ferroelectric LiTaO3 (R3c), N on O's site | r²SCAN with HSE06 band edges (remark: a further charge may be stable; this method missed its lab check) | highest stable charge: 5 e | lowest stable charge: -1 e
NH3/Ge(100)-(2×1)-H (one H bonded to each dimer atom), molecular adsorption, coverage 0.78 nm⁻² | RPA+rSE@PBEsol//r²SCAN+rVV10 (remark: not checked against measurements) | adsorption energy (negative if bound): -0.29 eV